DFT results

| Compound | Theory | Density of electronic states g(E) within roughly 0.2 eV on either side of the Fermi level [states/eV per atom] | Mean carrier speed at the Fermi energy [10⁵ m/s] |
|---|---|---|---|
| cubic NbC | r²SCAN | 0.354 | 8.443 |